First-principles data

According to DFT-r2SCAN, RbAgZnS2 in Cmme has a heat of formation of -0.9 eV per atom. At the r2SCAN+D3(BJ) level, Pt3Cu4 in R3m (remark: doubtful: it includes the strain energy of another functional's geometry) shows a heat of formation of -0.1 eV per atom.